{"compound": "amorphous SiO₂ surface bearing 4.1 OH groups per nm²", "system": "reaction O-H* + HfCpCl3 → O-HfCl3* + CpH (HfCpCl3 = trichloro(cyclopentadienyl)hafnium) at a full inhibitor layer of acetic acid (bound by AcOH + OH* → C2H3O2* + H2O; 3.4 per nm²), 1.45 nm² supercell, gas pressure 10 Pa", "method": "transition-state theory on ωB97M-V//r²SCAN+rVV10", "remark": "not checked against measurements; one patch of a glass that a learned potential made; the slab has a lower form; with estimated vibrations", "log10 of the rate constant from the adsorbed state in s⁻¹ at 250 °C": -12.0}